Q: What does DFT (r2SCAN) give for La on the Al site next to Zr on the Al site in sapphire (Al$_{2}$O$_{3}$) (charge-state-specific ground-state geometry) (remark: not checked against measurements)?
A: The lowest principal value of the elastic dipole (positive if it expands the crystal) (charge +1, Fermi level at the valence band top) is 38.8 eV, the middle principal value of the elastic dipole (positive if it expands the crystal) (charge +1, Fermi level at the valence band top) is 51.1 eV and the highest principal value of the elastic dipole (positive if it expands the crystal) (charge +1, Fermi level at the valence band top) is 51.1 eV.

Task: estimate the DFT (r2SCAN) result for an O atom (of a hydroxyl; neighbours Ga at 2.05 Å (which has 3 O), Zn at 2.11 Å (4 O), In at 2.34 Å (6 O); H at 0.983 Å; 0.98 Å from the defect) at interstitial H (charge -1; as a hydroxyl; nearest metals Ga at 2.3 Å, Zn at 2.4 Å, Zn at 2.7 Å, In at 2.8 Å and Ga at 2.8 Å) in amorphous indium gallium zinc oxide with an atomic ratio of In:Ga:Zn = 1:3:2 (remark: such values missed their lab check; a learned potential made the glass; metals trap two of the electrons, and in HSE06 such forms are almost never as stable as charge +1; includes a lasting rearrangement of the glass).
Answer: quadrupole coupling C_Q of ¹⁷O -5.79 MHz and field-gradient asymmetry η 0.40

Q: What does r²SCAN+rVV10 give for O on Te's site in α-GeTe (space group R3m)?
A: The unpaired electrons (charge 0) is 0.0, the unpaired electrons (charge -3) is 1, the unpaired electrons (charge -4) is 0.0 and the local moment on the O atom (charge -3, in its PAW sphere) is 0.02 μB.

Q: What does r²SCAN+rVV10 give for the etch step *TiCl2 + *O + HF(g) + H2O(g) → *TiCl2-F + *O-H + H2O(g), where F is shared with Ti (HF splitting its H-F bond over TiCl2 and O, with H2O as the proton's relay) on chlorinated rutile TiO2(110), with 2.6 terminal Cl and 2.6 bridging Cl per nm² (at a site where one Ti atom starts bonded to O at 1.83, O at 1.84, O at 1.96, O at 2.01, Cl at 2.47, Cl at 2.50 Å, 1.15 nm² cell) (remark: not checked against measurements; includes the strain of a crowded layer; other bonds change too; sensitive to the slab's thickness; the product isn't quite the equation's)?
A: The reaction energy (from the separated reactants to the separated products) is -0.64 eV, the reaction energy (from the separated reactants to the adsorbed products, before desorption) is -1.51 eV and the desorption energy of the gaseous product is 0.87 eV.

Task: estimate the hybrid DFT (HSE06) result for an O vacancy with added NH near the interface of amorphous Al$_{2}$O$_{3}$ on amorphous In$_{3}$GaZn$_{2}$O$_{8}$ (depth in a-In$_{3}$GaZn$_{2}$O$_{8}$ = 0.4 Å, relative to interface 1) (remark: one site in one model; the passivant doesn't stay bonded at the defect; its depth differs with its charge).
Answer: net spin moment (charge state +4) 2 μB and largest Hirshfeld spin of one atom, on N (charge state +4) 1.19 μB

Task: estimate the HSE06-D3(BJ)//r²SCAN+rVV10 result for the reaction O-Ta(NMe2)4* + NH3 → O-Ta(NH2)(NMe2)3* + HNMe2 (co-reactant's ligand exchange; following O-H* + Ta(NMe2)5 → O-Ta(NMe2)4* + HNMe2; the grafted Ta is bonded to one O of the surface) on α-cristobalite SiO$_{2}$(101) with single silanols (one OH per surface Si) at 4.9 per nm² (A = 1.63 nm² per surface cell) (remark: not checked against measurements).
Answer: adsorption energy before reaction (negative if bound) -0.51 eV, reaction energy (from the separated reactants to the separated products) 0.18 eV, reaction energy (from the separated reactants to the separated products, at the best site found) -0.15 eV, reaction energy (from the separated reactants to the adsorbed products, before desorption) -0.56 eV and desorption energy of the gaseous product 0.74 eV

Task: estimate the HSE06 on r²SCAN geometries result for an In atom (neighbours O at 2.06, 2.07, 2.13, 2.25, 2.28 and 2.31 Å; nearest metal Ga at 3.01 Å; 6.8 Å from the defect) at an O vacancy holding one H (charge 0; as H on metal; the missing O was bonded to 3 In; nearest metals In at 2.2 Å, In at 2.3 Å, In at 2.4 Å, Zn at 3.2 Å and In at 3.7 Å) in amorphous InGaZnO4 of low density (4.75 g/cm³) (remark: not checked against measurements; a learned potential made the glass; it may ionize in a larger cell; this method's Ga and In couplings were 30 to 70% too small in two measured radicals; the isotropic part lacks core polarization; this form is never the stable one in HSE06).
Answer: isotropic ¹¹⁵In hyperfine coupling 90.0 MHz, principal ¹¹⁵In hyperfine value (smallest in size) 89.0 MHz, principal ¹¹⁵In hyperfine value (middle in size) 89.0 MHz and principal ¹¹⁵In hyperfine value (largest in size) 92.0 MHz

Task: estimate the hybrid DFT (HSE06) result for Li on the Ga site next to H in an interstitial position in hexagonal GaN (charge-state-specific ground-state geometry) (remark: not checked against measurements).
Answer: relaxation volume (charge +1, Fermi level at the valence band top) 6.4 Å³, relaxation volume (charge +1, Fermi level at the conduction band bottom) 12.5 Å³, slope of the formation energy with tensile biaxial strain in the (001) plane (charge +1, Fermi level at the valence band top) -131 meV/%, slope of the formation energy with tensile strain under uniaxial stress along [100] (charge +1, Fermi level at the valence band top, minimum over orientations) -49 meV/% and slope of the formation energy with tensile strain under uniaxial stress along [100] (charge +1, Fermi level at the valence band top, maximum over orientations) -42 meV/%